{"formula": "Y4O4IBr3", "sg": "Cm", "xc": "r2SCAN+D3(BJ)", "mean interatomic distance between bromine and its 3 nearest neighbouring atoms [Å]": 2.925, "mean interatomic distance between iodine and its 3 nearest neighbouring atoms [Å]": 3.123}
{"formula": "SrGe2BrCl5", "sg": "Cm, no. 8", "xc": "r2SCAN+rVV10", "mean interatomic distance between bromine and its 3 nearest neighbouring atoms [Å]": 2.819, "mean interatomic distance between chlorine and its 3 nearest neighbouring atoms [Å]": 2.788}
{"formula": "ordered InI0.5Br0.25Cl0.25", "sg": "Cm, no. 8", "xc": "GGA-PBEsol", "mean interatomic distance between bromine and its 3 nearest neighbouring atoms [Å]": 3.008, "mean interatomic distance between chlorine and its 3 nearest neighbouring atoms [Å]": 2.918}
{"formula": "ordered SrBr0.25Cl1.75", "sg": "Pm, no. 6", "xc": "HSE", "mean interatomic distance between bromine and its 3 nearest neighbouring atoms [Å]": 3.112, "mean interatomic distance between chlorine and its 3 nearest neighbouring atoms [Å]": 2.964}
{"formula": "ordered Pb2TeBr1.5Cl0.5", "sg": "Cm, no. 8", "xc": "r2SCAN+rVV10", "mean interatomic distance between bromine and its 3 nearest neighbouring atoms [Å]": 3.048, "mean interatomic distance between chlorine and its 3 nearest neighbouring atoms [Å]": 2.927}